Computed values

an O vacancy with added 2 F near the interface of SiO2 on Si0.75Ge0.25(001) strained to Si, 0.3 Å into the Si0.75Ge0.25 from interface 1 / HISS (remark: one site in one model; one charge is only metastable; includes a wider rearrangement of the stack; the same calculation in HSE06 missed its lab check) / ε(+2/0) − E_VBM, Si0.75Ge0.25 -0.61 eV / ε(+1/0) − E_VBM, Si0.75Ge0.25 -1.28 eV
N on Si's site near the interface of pseudomorphic Si0.75Ge0.25 on Si(001), 7.2 Å into Si from interface 1, 4-fold Si-coordinated site / DFT (r2SCAN) (remark: one site in one model; one charge is only metastable; the same calculation in HSE06 missed its lab check) / ε(+1/0) − E_VBM, Si0.75Ge0.25 -0.08 eV
near-interfacial Ge_i defect in a heterostructure of HfO2/SiO2 on Si0.75Ge0.25(001) epitaxially strained to Si, 2.3 Å into the amorphous SiO2 from interface 4, the lower (001) face of Si0.75Ge0.25 against SiO2, bonded to 3 O at charge +2, bonded to 1 H + 1 O + 1 Si at charge 0 / hybrid DFT (HSE06) (remark: one site in one model; one charge is only metastable; the defect moves or rebonds away from this site; this method missed its lab check) / ε(+2/0) − E_VBM, Si0.75Ge0.25 -0.43 eV / trap depth below the Si0.75Ge0.25 conduction band edge, +2/0 transition 1.35 eV / Et − Ev (+2/0), a-HfO2 3.07 eV / EC − Et (+2/0, a-HfO2) 2.48 eV / Et − Ev (+2/0), a-SiO2 3.68 eV / EC − Et (+2/0, a-SiO2) 3.80 eV